Simulation summary

Compound, System, Functional, Remark, Transition level above valence band of amorphous In3GaZn2O8 (-1/-2) [eV]
oxygen interstitial near the heterointerface of an amorphous HfO2 film on amorphous In3GaZn2O8, "5.1 Å deep in the a-HfO2 layer measured from interface 1, with bonds to 3 Hf and 1 O when charged +2, and to 3 Hf when charged -2", TASK, one site in one model; a metastable level in HSE06; the glass itself may hold the carrier; includes a wider rearrangement of the stack; the defect moves or rebonds away from this site; the same calculation in HSE06 missed its lab check, 0.06